DFT results

crystal	space group	case	functional	calculated electronic band gap [eV]
EuGe2 (europium digermanide)	No. 139	-	r2SCAN meta-GGA	0.00
CsCl2	No. 12	-	DFT (PBEsol)	2.53
Ag6InSn	No. 225	-	HSE06 hybrid DFT	0.00
HfTi3Si2C6	No. 156	(0001)-plane biaxial strain: +0.75%	DD-PBE0	1.21
HfSn2S3Se3	No. 146	-	DFT-LDA	0.31
BeCd3S2Se2	No. 160	(10-10)-plane biaxial strain: +0.5%	RS-DDH	1.95
LaAg2Al2	No. 139	uniaxial [110] strain of +1%	HSE06 hybrid DFT	0.00
HfMoSn	No. 139	-	HSE06 hybrid DFT	0.00